{"formula": "SnGe₂C₄Si", "sg": "#82", "xc": "r²SCAN", "volume [Å³/atom]": 12.4}
{"formula": "FeScC₂ (100)", "sg": "#129", "case": "9.9 Å thin film", "xc": "r2SCAN+rVV10", "remark": "doubtful: it includes the strain energy of another functional's geometry", "surface energy [J/m2]": 2.20}
{"formula": "V₃Ta₃Si₂", "sg": "#155", "xc": "MS1", "volume [Å³/atom]": 14.7}
{"formula": "In₄Pd₃Ir", "sg": "#123", "xc": "r²SCAN", "lattice constant a [Å]": 3.145, "lattice constant c [Å]": 13.94}
{"formula": "Bi₂Cu₂CaO₄Se₂", "sg": "#139", "xc": "r2SCAN+D3(BJ)", "lattice constant a [Å]": 3.837, "lattice constant c [Å]": 25.67}
{"formula": "RuZr₄N₂", "sg": "#63", "case": "S dopant on a N site (S_{N}), on 1 of 8 sublattice sites", "xc": "GGA-PBEsol", "remark": "doubtful: it relaxed to a cell whose proportions differ from the given one's by over 8%", "substitution energy [eV]": 0.94}
{"formula": "TiAl3-type Pd₃V (100)", "case": "7.6 Å thin film", "xc": "r²SCAN", "remark": "not the ground state", "net magnetic moment [μB/atom]": 0.46}
{"formula": "SnZnSSe", "case": "sheet", "xc": "AM05", "calculated widest gap near the Fermi level [eV]": 1.830, "calculated gap between filled and empty levels [eV]": 1.830}